Calculated properties

| Compound | Space group | Functional | Result | experiment |
|---|---|---|---|---|
| MgNi5Al4 | P4/mmm | r²SCAN | width of hyperbolic range 0.00 eV; mean interband ε2 from 800 to 2500 nm 14 | - |
| HfV2O7 | Pa-3 | HSE | calculated band gap 4.14 eV | - |
| Sr6Si2NBr | Fm-3m | r2SCAN+rVV10 | volume 31.1 Å³/atom | - |
| CuMoTeO6 | P21212 | r2SCAN+rVV10 | gap slope with pressure -8.3 meV/GPa; calculated gap slope with log volume 0.50 eV; calculated least direct gap slope with log volume -0.04 eV; log moment slope with log volume 0.02; hydrostatic bulk modulus 60.1 GPa | - |
| Hf2ZrO | Pnna | r²SCAN | mean Bader basin volume (Hf) 20.7 Å³; mean Bader basin volume (Zr) 18.1 Å³; mean Bader basin volume (O) 10.3 Å³ | - |
| Mn4Co8Al3Ge | R-3m | r²SCAN | mean Bader charge (Mn) 0.47 e; mean Bader charge (Co) -0.96 e; mean Bader charge (Al) 1.94 e; mean Bader charge (Ge) -0.07 e | - |
| Ag6Al5 | Cm | r²SCAN | unscreened plasma energy of free electrons 5.67 eV; least unscreened plasma energy over polarisations 4.76 eV; lowest plasmon 11.40 eV; plasmonic quality −ε1/ε2 at 633 nm 1.1; sunlight absorbed by an opaque piece 21 %; daylight through a 10 nm film 19 % | - |
| CoPt | Pmma | r²SCAN | states at the Fermi level per eV per atom of its element (Co 3d) 0.89; states at the Fermi level per eV per atom of its element (Pt 5d) 0.26 | - |
| Sr2Zn4GaSn3 | P-4m2 | r²SCAN | electrons per atom (filled shells, Sn 5s) 1.7; band centre from the Fermi level (filled shells, Sn 5s) -7.67 eV; electrons per atom (filled shells, Sn 5p) 3.9; band centre from the Fermi level (filled shells, Sn 5p) -2.68 eV | - |
| SiSe | Cmc21 | r2SCAN + SOC | valence spin splitting 19 meV; conduction spin splitting 0.00 meV; conduction spin splitting coefficient α 0.11 eV Å | - |
| HfO2 | C2/m | HSE | calculated band gap 6.59 eV | HfO2 (amorphous): band gap = 5.7 eV (electron energy loss spectroscopy) |
| Ag2MnSb2S6 | C2/m | HSE | calculated band gap 0.00 eV | - |
| Ba3Zn2P4 | C2/m | r2SCAN+rVV10 | elastic constant (C11) 111 GPa; elastic constant (C12) 30.6 GPa; elastic constant (C13) 22.2 GPa; elastic constant (C22) 86.7 GPa; elastic constant (C23) 38.1 GPa; elastic constant (C33) 90.2 GPa | - |
| Ti5Ga3O | P63/mcm | r²SCAN | states at the Fermi level 0.52 per eV per atom | - |
| MnICl | P21/m | HSE | sizes of the largest moments within atomic spheres (Mn) 4.49 μB | - |
| RhZn2 | Pnma | r²SCAN | reflectance (450 nm) 50 %; reflectance (550 nm) 54 %; reflectance (633 nm) 58 %; reflectance (650 nm) 59 % | - |